We ran GGA-PBEsol on a sheet of TaNbO2Se2 and found that its electronic DOS in a window of about ±0.2 eV centered on the Fermi energy is 0.593 states/eV per atom.

We ran GGA-PBEsol on ordered W0.25Mo0.75 (P2/m, monoclinic) (-2.4% uniaxial strain along [001]) and found that its electronic DOS in a window of about ±0.2 eV centered on the Fermi energy is 0.569 states/eV per atom, its mean Fermi speed is 7.189 10⁵ m/s and its σ (uniaxial, tension positive) is -9.446 GPa.

When Ba2HfVO6 (P4/mmm) is calculated with GGA-PBE, the electronic DOS in a window of about ±0.2 eV centered on the Fermi energy is 0.264 states/eV per atom, the spin polarization near E_F is 99.86 % and the largest single-site spin moment (m_max) is 0.962 μ_B.

When NiAl4 intermetallic (C2/m, monoclinic) (at 10 GPa) is calculated with rSCAN, the electronic DOS in a window of about ±0.2 eV centered on the Fermi energy is 0.323 states/eV per atom.